We ran r2SCAN meta-GGA on Cu(NO3)2 (Pmn21) and found that its specific heat c_v at 298 K is 0.734 J/g·K. We ran r2SCAN meta-GGA on ErBi2O4Br (P4/mmm) and found that its Froehlich coupling parameter of the electron polaron is 1.39, its electron polaron binding energy E_p is 61 meV, its polaron mass for electrons is 0.34 m₀, its hole polaron coupling constant (Froehlich alpha) is 2.74, its hole-polaron binding energy E_b is 127 meV and its average longitudinal optical (LO) phonon energy is 44 meV. We ran r2SCAN meta-GGA on MgPtF6 (R-3) and found that its rms vibrational amplitude of magnesium along a single axis at T = 0 K is 0.051 Å, its rms vibrational amplitude of platinum along a single axis at T = 0 K is 0.029 Å and its rms vibrational amplitude of fluorine along a single axis at T = 0 K is 0.062 Å. We ran r2SCAN meta-GGA on BaCaSc2F10 (I4/mmm) (at 300 K) and found that its frequency at 50% cumulative lattice thermal conductivity is 57 cm-1 and its frequency at 90% cumulative lattice thermal conductivity is 282 cm-1. When Sr2PdAuAs2 (P-6m2) is calculated with r2SCAN meta-GGA, the relative increase in electrical resistivity with temperature at 300 K is 0.35 % per K, the electrical resistivity at 77 K is 3.5 uOhm cm, the 8 nm wire resistivity at 300 K along the best of three axes is 25 uOhm cm, the current-weighted carrier mean free path ℓ (300 K) is 18 nm, the Drude lifetime τ_D at T = 300 K is 20 fs and the κ_e (Wiedemann–Franz, 300 K) is 38 W/m-K. We ran r2SCAN+rVV10 on In3AlSb4 (I-42m) and found that its specific heat c_v at 298 K is 0.222 J/g·K. We ran HSE06 with spin–orbit coupling on mobile electrons in YAgSe2 (P-421m) and found that its Seebeck coefficient at 600 K and a carrier concentration of 1e+18 cm⁻³ is -482 μV/K, its Seebeck coefficient at 600 K and a carrier concentration of 1e+19 cm⁻³ is -289 μV/K, its Seebeck coefficient at 600 K and a carrier concentration of 1e+20 cm⁻³ is -141 μV/K and its Seebeck coefficient at 600 K and a carrier concentration of 1e+21 cm⁻³ is -93 μV/K. When C8H10MnN12 (P-1) is calculated with r2SCAN+rVV10 and HSE06, the optical permittivity ε_opt is 2.92, the ionic contribution to the dielectric constant is 1.30, the refractive index is 1.71, the optical birefringence is 0.404, the normal-incidence reflectance below the band gap is 0.069 and the α_el is 28.8 Å³ per formula unit. We ran r2SCAN+U and HSE06 on Ca2MoO4 (Pbca) and found that its optical permittivity ε_opt is 4.50, its ionic contribution to the dielectric constant is 11.0, its refractive index is 2.12, its optical birefringence is 0.139, its normal-incidence reflectance below the band gap is 0.129 and its α_el is 11.9 Å³ per formula unit. When VO2 (C2/m) (calculated at 600 K) is calculated with r2SCAN+U, the frequency at 50% cumulative lattice thermal conductivity is 110 cm-1 and the frequency at 90% cumulative lattice thermal conductivity is 321 cm-1. We ran r2SCAN+rVV10 on Mg2Ga2Se5 (P-3m1) and found that its NN Ga–Se separation is 2.31 Å and its NN Mg–Se separation is 2.64 Å. We ran r2SCAN meta-GGA on CdZnS2 (I-42d) (remark: signs depend on the cell's orientation) and found that its ionic contribution to the Pockels coefficient r63 is -0.98 pm/V and its ionic contribution to the Pockels coefficient r41 is -0.77 pm/V. When PbAs2O4 (P21/c) is calculated with r2SCAN meta-GGA, the average phonon frequency of the Pb atoms is 81 cm-1, the average phonon frequency of the As atoms is 231 cm-1 and the average phonon frequency of the O atoms is 415 cm-1. We ran r2SCAN+U and HSE06 on Ca6Ni5O15 (P21) and found that its single-crystal elastic constant C11 is 175 GPa, its single-crystal elastic constant C12 is 74.6 GPa, its single-crystal elastic constant C13 is 102 GPa, its single-crystal elastic constant C22 is 190 GPa, its single-crystal elastic constant C23 is 60.6 GPa and its single-crystal elastic constant C33 is 217 GPa. When AgCu2VSe4 (P-42m) is calculated with r2SCAN meta-GGA, the maximum thickness-shear-mode (TSM) coupling coefficient k² is 1.3 %, the maximum e_31,f is 0.16 C/m² and the maximum piezoelectric energy-harvesting figure of merit (FOM) is 0.39 GPa. When SrAg2SnSe2S2 (C2) is calculated with r2SCAN and r2SCAN+rVV10, the maximum Pockels coefficient r_max is 4.31 pm/V, the maximum n³r is 82.8 pm/V and the highest n³r normalized by the relative permittivity in the field direction is 5.32 pm/V. We ran r2SCAN+U on Bi12NiO20 (C2) (remark: without LO-TO splitting) and found that its highest optical phonon frequency at Γ is 627 cm-1. We ran r2SCAN meta-GGA on LiInMo2O8 (C2/c) (calculated at 300 K) and found that its grain-interior phonon thermal conductivity parallel to a at 100 nm grain size is 2.8 W/m-K, its phonon thermal conductivity in the b direction inside one 100 nm grain is 2.5 W/m-K and its c-axis lattice thermal conductivity of a single 100 nm grain is 3.7 W/m-K. When SrAuAl (P213) is calculated with r2SCAN meta-GGA, the relative increase in electrical resistivity with temperature at 300 K is 0.35 % per K, the electrical resistivity at 77 K is 6.2 uOhm cm, the 8 nm wire resistivity at 300 K along the best of three axes is 91 uOhm cm, the current-weighted carrier mean free path ℓ (300 K) is 15 nm, the Drude lifetime τ_D at T = 300 K is 23 fs and the κ_e (Wiedemann–Franz, 300 K) is 23 W/m-K. When CaAuIn2 (Cmcm) is calculated with r2SCAN meta-GGA, the intraband plasma frequency Ω_p is 4.6 eV, the root-mean-square Fermi velocity is 0.82 ×10⁶ m/s, the total DOS at the Fermi level (both spins) is 0.28 per eV per atom, the electron–phonon coupling constant λ is 0.28, the electron-phonon coupling parameter for transport is 0.27 and the median phonon energy weighted by α_tr²F(ω)/ω is 10 meV. When ScAlTeO6 (P-31c) (calculated at 300 K) is calculated with r2SCAN meta-GGA, the frequency at 50% cumulative lattice thermal conductivity is 89 cm-1 and the frequency at 90% cumulative lattice thermal conductivity is 257 cm-1. We ran r2SCAN meta-GGA on AgMg2InS4 (Cm) and found that its single-crystal elastic constant C44 is 16.0 GPa, its single-crystal elastic constant C55 is 18.0 GPa, its single-crystal elastic constant C66 is 15.3 GPa, its single-crystal elastic constant C15 is 4.3 GPa, its single-crystal elastic constant C25 is -0.9 GPa and its single-crystal elastic constant C35 is 0.5 GPa. We ran r2SCAN and HSE06 on La3CrWO6S3 (P63/m) and found that its static dielectric constant is 20.2. When calcite CaCO3 (R-3c) is calculated with r2SCAN meta-GGA, the NN C–O separation is 1.29 Å and the NN Ca–O separation is 2.36 Å.